We ran HSE06 with PBEsol spin-orbit and vibrational shifts on Cu2O grown at 890 °C (anion share 1) with Li at a doping level of 10^16.1 cm⁻³ and found that its E_A − E_V is 0.145 eV. When GeO2 doped to 10^18 cm⁻³ with gallium and grown at 700 °C in 10^0 bar of hydrogen with the anion chemical potential a fraction 0.9 of the way from the anion-poor to the anion-rich limit is calculated with VASP (PBEsol with hybrid band edges) (remark: hydrogen from H2 or its compound with the anion, whichever gives it the lower chemical potential), the E_A − E_V is 0.178 eV.